Q: What does ωB97X-D3(BJ) give for gaseous CFCl2I⁻ (doublet, anion of: dichlorofluoroiodomethane)?
A: The F-C-I angle is 106 degrees.

Q: What does binary-encounter-Bethe (BEB) theory on Hartree-Fock orbitals with an ωB97M-V threshold give for gaseous Ni(CO)(PH3) (name: carbonyl(phosphine)nickel) (remark: not checked against measurements; its ionization threshold is unsure; Hartree-Fock's electronic state may differ from DFT's)?
A: The electron-impact ionization rate coefficient (Maxwellian electrons, kT = 2 eV) is 4.9e-16 m³/s, the electron-impact ionization rate coefficient (Maxwellian electrons, kT = 3 eV) is 2.8e-15 m³/s, the electron-impact ionization rate coefficient (Maxwellian electrons, kT = 5 eV) is 1.5e-14 m³/s and the electron-impact ionization rate coefficient (Maxwellian electrons, kT = 10 eV) is 7.1e-14 m³/s.

Q: What does PBE0-D3(BJ)//ωB97X-D3(BJ) give for the exchange reaction MoO₂F₂(g) + AlH₃(g) → MoH(O)₂F(g) + AlH₂F(g) (remark: not checked against measurements)?
A: The reaction enthalpy at 298 K is -57.9 kJ/mol.

Task: estimate the PBE0-D3(BJ)//ωB97X-D3(BJ) result for the gas-phase dissociative electron attachment e⁻ + Mo(NtBu)2Br → Mo(NtBu)2⁻ + Br (remark: not checked against measurements).
Answer: thermochemical threshold energy at 0 K 2.86 eV

Q: What does r2SCAN+rVV10 give for the reaction Y-O + H2O → Y-OH + H-O of one molecule with one Y-O bond in amorphous-phase Y₂Si₂O₇ (one Y–O bond (2.32 Å, chosen for a low saddle-point energy), Y under attack 8-fold coordinated by O, leaving O shared by 1 Si and 2 Y at 100° and 163° to the bond) (remark: a learned potential made the glass)?
A: The calculated gap of the cell at Γ (before the molecule comes) is 4.72 eV and the calculated gap of the cell at Γ (with the molecule beside it, before it reacts) is 4.80 eV.

Q: What does HSE06 hybrid DFT give for a Ti vacancy in a stack of monoclinic HfO2(001) between Ti3AlC(001) electrodes (4.1 Å inside the electrode from interface 1, at a site bonded to 4 Al + 2 C, 7.5×10¹³ per cm²) (remark: one site in one model; run without spin; only its sign was checked against measurements)?
A: The shift of the electron barrier (positive if the effective work function rises) is 0.01 eV.

Q: What does ωB97X-D3(BJ) give for gaseous GeH2(PH3)⁻ (doublet, in loosely held pieces, anion of: dihydrido(phosphine)germanium)?
A: The Hirshfeld charge on the Ge atom is -0.55 e and the Hirshfeld spin population on the Ge atom is 0.85.

Task: estimate the HSE06 ΔSCF on r2SCAN geometries result for S on Si's site in 4H-SiC (P63mc) (4H polytype, charge +2, on the Si site with 4 C at 1.88 to 1.89 Å, atom: S with 4 C at 1.80 Å, part of the defect) (remark: such values missed their lab check, which had only other elements).
Answer: core-level S 2p binding-energy shift (relative to S on C's site at charge +2) 3.29 eV

Q: What does rev-vdW-DF2 give for solid Rh(C6H10O)(C5H5) (C6H10O has SMILES C=CCOCC=C) (molecular crystal, space group P21/c, 4 formula units per primitive cell, hypothetical packing copied from the Co analogue)?
A: The density is 1.835 g/cm³ and the lattice constant along the unique axis is 7.544 Å.

Task: estimate the scalar-relativistic PBE0 result for a pair of neutral Cl and Os atoms in vacuum (lowest state found, referenced to the free atoms) (remark: not checked against measurements).
Answer: interaction energy (0.3 Å apart) 7517.3 eV, interaction energy (0.35 Å apart) 5033.0 eV, interaction energy (0.4 Å apart) 3480.5 eV, interaction energy (0.45 Å apart) 2452.3 eV, interaction energy (0.5 Å apart) 1763.1 eV and interaction energy (0.6 Å apart) 974.1 eV

Q: What does r2SCAN meta-GGA give for Ni3AuSi6 (R-3m) (r2SCAN structure)?
A: The product ρλ of resistivity and mean free path (constant mean free path, along a) is 13.1 ×10⁻¹⁶ Ω m², the product ρλ of resistivity and mean free path (constant mean free path, along c) is 63.6 ×10⁻¹⁶ Ω m² and the product ρλ of resistivity and mean free path (constant mean free path, from the conductivity's mean over directions) is 17.8 ×10⁻¹⁶ Ω m².

Q: What does a collision-limit estimate on ωB97M-V//PBE0-D3(BJ) give for the gas-phase reaction ReO3F → ReO3 + F (remark: not checked against measurements)?
A: The log10 of an upper bound on the high-pressure rate constant in s⁻¹ (200 °C) is -38.9, the log10 of an upper bound on the high-pressure rate constant in s⁻¹ (300 °C) is -29.1 and the log10 of an upper bound on the high-pressure rate constant in s⁻¹ (400 °C) is -22.1.

Task: estimate the ωB97M-V//ωB97X-D3(BJ) result for the dissociation of CoO⁻ into Co and O⁻ in the gas phase (remark: not checked against measurements; unsure, as CCSD(T) disagrees; a ground state's spin is unsure).
Answer: dissociation energy at 0 K 4.11 eV

Task: estimate the transition-state theory on r2SCAN+rVV10 result for Ir/Ir(111), single adatom at a B-type step with alternating Ir and Ti edge atoms (remark: this method missed its lab check on barriers; the adatom is metastable, as it's lower once it enters or rearranges the surface; the program warned about an electronic state; the added element's arrangement is assumed; the prefactor is assumed, and may be tenfold off; only a scale, as the barrier is under 3 kT).
Answer: rate per path of descending the step by exchange (250 °C) 3e+11 s⁻¹ and rate per path of descending the step by exchange (400 °C) 4.9e+11 s⁻¹

Task: estimate the LAK + Boltzmann transport with a constant relaxation time result for Rh7B3 (P63mc) (r2SCAN structure) (remark: the same calculation in r2SCAN missed its lab check on Hall coefficients for a constant mean free path).
Answer: ordinary weak-field Hall coefficient at 295 K (negative if electron-like) (field along a) 0.292 ×10⁻¹⁰ m³/C, ordinary weak-field Hall coefficient at 295 K (negative if electron-like) (field along c) 7.18 ×10⁻¹⁰ m³/C and ordinary weak-field Hall coefficient at 295 K (negative if electron-like) (averaged over directions) 2.59 ×10⁻¹⁰ m³/C

Task: estimate the ωB97M-V//r2SCAN+rVV10 with a CCSD(T) cluster correction result for the etch step (*O)SiF3 + HF(g) + NH3(g) → *OH + NH3(g) + SiF4(g) (HF breaking the last Si-O back bond, with NH3 as the proton's relay; once the site has reacted with 2 HF) on amorphous SiO2 with 4.1 OH per nm² (at a site where one Si atom starts bonded to F at 1.56, F at 1.57, F at 1.57, O at 1.60 Å, 1.45 nm² cell) (remark: r2SCAN+rVV10 missed its lab check on barriers; one patch of a glass that a learned potential made; one site of one small amorphous model; the surface is metastable, as it has a lower form).
Answer: activation barrier (from an intermediate) 0.58 eV, transition-state energy (relative to the separated reactants) -0.77 eV, reverse barrier (from an intermediate) 0.56 eV and overall barrier (largest rise from any state to a later one, desorption included) 1.19 eV

Q: What does transition-state theory on optB88-vdW//r2SCAN+rVV10 (no better than guessing on published processes) give for the initial uptake of bis(ethylbenzene)molybdenum after the inhibitor acetic acid (100 Pa; a layer with a one-molecule gap in each cell wherever it stays) on bare Mo(110) vs. amorphous Si₃N₄, NH₂ and NH densities 4.3 and 4.3 nm⁻² (precursor gas at 10 Pa) (remark: r2SCAN+rVV10 missed its lab check on sticking probabilities; first steps on ideal surfaces, not a film's selectivity; one patch of a glass that a learned potential made; the limits are for a further step that takes 1 s or no time; the slab has a lower form; this approach missed its lab check on selectivity; uptake on Si3N4 is rough)?
A: The lower limit of log10 of the uptake rate on Mo(110) over that on Si3N4 (150 °C) is 0.0 and the upper limit of log10 of the uptake rate on Mo(110) over that on Si3N4 (150 °C) is 13.7.

Task: estimate the transition-state theory on r2SCAN+rVV10 result for the reaction [C6H6N]* + Hf(MeCp)2Me(OMe) → Me* + [C6H6N]Hf(MeCp)2(OMe) (Hf(MeCp)2Me(OMe) = methoxo(methyl)bis(methylcyclopentadienyl)hafnium) at a full inhibitor layer of aniline (bound by aniline + OH* → C6H6N* + H2O; 4.2 per nm²) on amorphous HfO2 with 6.7 OH per nm² (1.19 nm² cell, gas at 10 Pa) (remark: not checked against measurements; one patch of a glass that a learned potential made; with estimated vibrations).
Answer: Arrhenius activation energy of desorption of the gaseous product (250 °C) 0.85 eV, log10 of the prefactor of desorption of the gaseous product in s⁻¹ (250 °C) 20.4 and log10 of the rate constant of desorption of the gaseous product in s⁻¹ (250 °C) 12.2

Task: estimate the r2SCAN meta-GGA result for a nitrogen–silicon defect pair (Nᵢ–Si(Ga)) in wurtzite gallium(III) nitride (charge 0, atom: Ga with 4 N at 1.84 to 1.95 Å, 2.7 Å from the defect).
Answer: Bader charge of Ga (ground state) 1.62 e and change in the Bader charge of Ga (from the perfect crystal) 0.01 e

Task: estimate the a collision-limit estimate on CCSD(T)//PBE0-D3(BJ) result for the gas-phase reaction Si(NMe2)3(NEt2) → Si(NMe2)2(NEt2) + NMe2 (remark: not checked against measurements).
Answer: log10 of an upper bound on the high-pressure rate constant in s⁻¹ (200 °C) -24.7, log10 of an upper bound on the high-pressure rate constant in s⁻¹ (300 °C) -16.8 and log10 of an upper bound on the high-pressure rate constant in s⁻¹ (400 °C) -11.3

Q: What does HSE06 on r2SCAN geometries give for an In atom (bonded to 5 O; 3.92 Å from the defect) at an O vacancy holding two H (charge 0; as two H on metals; the missing O was bonded to 3 In; nearest metals In at 1.9 Å, In at 2.2 Å, In at 2.3 Å, Zn at 2.9 Å and Zn at 3.2 Å) in amorphous InGaZnO_x (In/Ga/Zn molar ratio 4/2/3) (remark: such values missed their lab check, which had only other elements; a learned potential made the glass)?
A: The quadrupole coupling C_Q of ¹¹⁵In is -199 MHz.

Task: estimate the LAK + defect scattering theory result for a substitutional sulfur impurity at the copper site (S(Cu)) in tetragonal copper dialuminide (CuAl₂) (I4/mcm) (remark: not checked against measurements).
Answer: residual resistivity in the dilute limit (averaged over directions) 11.9 μΩ cm per at.%

Q: What does ωB97M-V/SMD//B3LYP-D4 with no outer waters and a literature proton hydration energy give for the reaction [Ru(NH₃)₃(H₂O)₃]³⁺ ⇌ [Ru(NH₃)₃(OH)(H₂O)₂]²⁺ + H⁺ in aqueous solution (remark: this method missed its lab check; the method's mean absolute error on like measurements is 4.1 log units)?
A: The pKa at 25 °C is -3.9 and the standard Gibbs energy of reaction at 25 °C is -22.2 kJ/mol.

Task: estimate the ωB97M-V/SMD//B3LYP-D4 with 12 explicit outer waters result for the aqueous ligand exchange reaction [GeF₄(OH)₂]²⁻ + HF → [GeF₅(OH)]²⁻ + H₂O (remark: not checked against measurements, and ωB97M-V/SMD's mean absolute error on binding constants is 1.8 log units).
Answer: log10 of the equilibrium constant at 25 °C 6.0 and standard Gibbs energy of reaction at 25 °C -34.0 kJ/mol